Simulation summary

ordered PbS0.5Te0.5 [R3m], ordered R3m structure with 38% unlike-atom pairs; DFT-PBEsol; E − E(R-3m order, 25% unlike pairs): -0.502 meV/atom